We ran r²SCAN on Ru4Ir3 in R-3m and found that its ρ is 16.84 g cm⁻³, its energy relative to competing phases is 49 meV per atom, its cohesive energy of the solid is 6.66 eV per atom and its electronic DOS g(EF) is 0.93 per eV per atom. When ScAsTe in #62 is calculated with r2SCAN+D4, the ρ is 6.17 g cm⁻³ and the energy relative to competing phases is 30 meV per atom. When CeHf7O16 in #1 is calculated with r²SCAN, the ρ is 9.92 g cm⁻³, the energy relative to competing phases is 44 meV per atom and the cohesive energy of the solid is 7.66 eV per atom. We ran r²SCAN on Hf5ZrN5 in C2/m and found that its ρ is 12.53 g cm⁻³, its energy relative to competing phases is 49 meV per atom, its cohesive energy of the solid is 7.33 eV per atom and its electronic DOS g(EF) is 0.30 per eV per atom. We ran r²SCAN on Hf2PdSb3 in #115 and found that its ρ is 10.38 g cm⁻³, its energy relative to competing phases is 91 meV per atom, its cohesive energy of the solid is 4.61 eV per atom and its electronic DOS g(EF) is 0.45 per eV per atom. When V2OsC in #194 is calculated with r²SCAN, the ρ is 11.12 g cm⁻³, the energy relative to competing phases is 25 meV per atom, the cohesive energy of the solid is 6.74 eV per atom and the electronic DOS g(EF) is 0.55 per eV per atom. When CdZnSe2 in #122 is calculated with r2SCAN+rVV10, the ρ is 5.53 g cm⁻³, the energy relative to competing phases is 4 meV per atom and the cohesive energy of the solid is 2.88 eV per atom. When LiSiF5 in #15 is calculated with r2SCAN+rVV10, the ρ is 2.57 g cm⁻³, the energy relative to competing phases is 44 meV per atom and the cohesive energy of the solid is 4.92 eV per atom. In the lab, HgSe (F-43m) shows a cohesive energy of 1.82 eV per atom (298 K). In the lab, HgSe (cubic, F-43m) shows a density of 8.21 g/cm³ (298 K). When cinnabar-type HgSe in P3221 is calculated with r2SCAN+rVV10, the ρ is 8.89 g cm⁻³, the energy relative to competing phases is -157 meV per atom and the cohesive energy of the solid is 1.98 eV per atom. We ran r²SCAN on Ta2Nb6W in #2 and found that its ρ is 11.48 g cm⁻³, its energy relative to competing phases is 22 meV per atom, its cohesive energy of the solid is 6.95 eV per atom and its electronic DOS g(EF) is 1.17 per eV per atom. We ran HSEsol on Ag8Mg3Ga4IrF28 in #6 and found that its ρ is 5.65 g cm⁻³ and its energy relative to competing phases is 50 meV per atom. When wurtz-stannite Cu2CdSiSe4 is calculated with GGA-PBEsol, the ρ is 5.53 g cm⁻³ and the energy relative to competing phases is -2 meV per atom.